Computed values

We ran r2SCAN on TaNi3 (Pm-3m) and found that its calculated electronic band gap is 0.00 eV.